Calculated properties

Calculations on phosphorus replacing a dangling-bond silicon atom back-bonded to three silicon atoms close to the Si(001)–HfO2 interface (interface 2 (lower Si(001) face in contact with HfO2), 0.7 Å into the Si) with HISS (remark: one site in one model; shallow levels aren't counted) yield a stable charge across the gap of Si of 0.00 e.
Calculations on a surface O atom (bonded to H and Si, and to Al of the adsorbate; 3.4 Å below the adsorbate-free surface's top heavy atom) beside intact adsorbed AlMe3 on α-cristobalite SiO2 (101) with a trimethylsiloxy grafting density of 2.4 nm⁻² and a surface OH density of 2.4 nm⁻² (coverage = 0.61/nm2) with r2SCAN on r2SCAN+rVV10 geometries (remark: one of several forms of this termination) yield a Bader charge of O (ground state) of -1.53 e and a Bader charge of O (with the core hole, counting its charge) of -0.93 e.
With r2SCAN+rVV10, we obtain for monoclinic HfO2, space group P21/c, with Ti substituted on 12.5% of the cation sublattice (εxx = εyy = +2% referred to the polar phase's (001) plane, this phase's own lowest-energy orientation, one SQS realization, Hf28Ti4O64) (remark: not checked against measurements) a shortest edge of the pseudocubic cell of 5.077 Å, a middle edge of the pseudocubic cell of 5.077 Å and a longest edge of the pseudocubic cell of 5.316 Å.
With scalar-relativistic r2SCAN, we obtain for an isolated pair of neutral N and Pd atoms (lowest electronic state found, spin-unrestricted) a net number of unpaired spins (0.5 Å apart) of 3, a net number of unpaired spins (0.6 Å apart) of 1, a net number of unpaired spins (0.7 Å apart) of 1, a net number of unpaired spins (0.8 Å apart) of 1, a net number of unpaired spins (0.9 Å apart) of 1 and a net number of unpaired spins (1 Å apart) of 1.
Calculations on a Si atom (in C2H7Si; bonded to H and 2 C, and to O of the surface) of reacted SiHMe3 (split into C2H7Si (on Al and O) and CH3 (on Al)) on bare α-Al2O3 (0001) substrate (coverage = 0.73/nm2) with r2SCAN on r2SCAN+rVV10 geometries (remark: other products may be lower) yield a Bader charge of Si (ground state) of 2.86 e, a Bader charge of Si (with the core hole, counting its charge) of 2.10 e and an adsorbate's gain of Bader electrons with the core hole (which overstates the charge transfer) of 0.31.
Calculations on a silver interstitial in diamond cubic elemental silicon (q = +1, without phonon-carrier scattering) with HSE06 (partly with r2SCAN force constants) + T-matrix and Boltzmann transport (remark: the same calculation in r2SCAN missed its lab check on dopants that give free carriers) yield a lattice thermal conductivity at 300 K (1e17 defects/cm³) of 172 W/(m K), a lattice thermal conductivity at 300 K (1e18 defects/cm³) of 163 W/(m K), a lattice thermal conductivity at 300 K (1e19 defects/cm³) of 132 W/(m K) and a lattice thermal conductivity at 300 K (1e20 defects/cm³) of 66.5 W/(m K).
With binary-encounter-Bethe (BEB) theory on Hartree-Fock orbitals with an ωB97M-V threshold, we obtain for gaseous CrO2Br2 (name: dibromodioxochromium) (remark: not checked against measurements; its ionization threshold is unsure; Hartree-Fock's electronic state may differ from DFT's) a peak total electron-impact ionization cross section of 12.0 Å² and an electron energy at the peak of the ionization cross section of 79 eV.
With r2SCAN+rVV10, we obtain for an O atom (bonded to Al and 2 Ru of the surface) of reacted N2O (split into N2 (on Ru) and O (on Al and Ru)) on pristine RuAl(110) (coverage = 1.00/nm2) (remark: other products may be lower) a bond length O-Al (to the surface) of 1.79 Å, a shortest bond length O-Ru (to the surface) of 2.01 Å, a longest bond length O-Ru (to the surface) of 2.02 Å and a height above the adsorbate-free surface's top heavy atom of 1.1 Å.
With DD-PBE0, we obtain for N on O's site in amorphous In-Ga oxide (In:Ga = 3:1) (at an O site originally bonded to Ga at 1.84 Å, Ga at 1.98 Å, In at 2.24 Å, In at 2.43 Å) (remark: a learned potential made the glass; not checked against measurements, and a related check on crystals missed; a single hole may be bound too weakly; one site in one model) a transition level below conduction band (+1/0) of 0.33 eV, a transition level below conduction band (0/-1) of 0.86 eV, a transition level above valence band (+1/0) of 2.68 eV and a transition level above valence band (0/-1) of 2.15 eV.
Calculations on the gas-phase dissociation nBuNH2 → nPr + CH2NH2 (parent molecule: butylamine) with B2GP-PLYP-D3(BJ)//ωB97X-D3(BJ) (remark: not checked against measurements) yield a bond dissociation energy at 0 K of 3.32 eV.
Calculations on CH3N(CH3)CH2C(CH2)O(ads) → CH3N(CH3)CHC(CH2)O(ads) + H(ads) on the Cu(111) surface with harmonic transition-state theory on rev-vdW-DF2 (remark: this method missed its lab check on barriers) yield a log10 of the forward rate constant in s⁻¹ (200 °C) of 6.5, a log10 of the forward rate constant in s⁻¹ (300 °C) of 7.9, a log10 of the forward rate constant in s⁻¹ (400 °C) of 8.9 and a log10 of the backward rate constant in s⁻¹ (300 °C, per site at unit coverages) of 9.4.
Calculations on the reaction Ru(MeCp)* → Ru* + (MeCp)* on Ru(0001) with RPBE//rev-vdW-DF2 (remark: this method puts whole depositions too far uphill) yield a reaction energy (each species adsorbed separately) of 0.73 eV.